Computed values

compound & symmetry & functional & result \\
\hline
LaInBi & P4/nmm & r2SCAN+rVV10 & density 7.92 g/cm³; cohesive energy 3.97 eV/atom; states at Fermi level 0.359 per eV per atom \\
PtCs$_2$Ge$_3$ & P$\bar{6}$2m & r2SCAN+rVV10 & density 5.79 g/cm³; energy above competing phases 86 meV/atom; cohesive energy 3.60 eV/atom; states at Fermi level 0.37 per eV per atom \\
Pt$_4$Ge & P3m1 & r2SCAN+rVV10 & density 18.53 g/cm³; energy above competing phases 212 meV/atom; cohesive energy 5.70 eV/atom; states at Fermi level 0.92 per eV per atom \\
CuPSe$_2$ & C2/c & r2SCAN+rVV10 & density 4.86 g/cm³; cohesive energy 3.45 eV/atom \\